AlN in F-43m, cleavage fracture on (110) planes, both surfaces Al–N terminated, initial interplanar distance 1.54 Å at the cleavage plane; DFT (r2SCAN); number of broken bonds per unit area: 14.8 per nm²; longitudinal elastic constant normal to the plane: 435 GPa
BaF2 in Fm-3m, cleavage fracture on (100) planes, C1 (fluorite) structure, cleaved so that one plane's atoms go partly to each side, both faces ending in F; DFT (r2SCAN) (remark: this cut was chosen for its relaxed work, and a flat one may break fewer bonds); number of broken bonds per unit area: 52.1 per nm²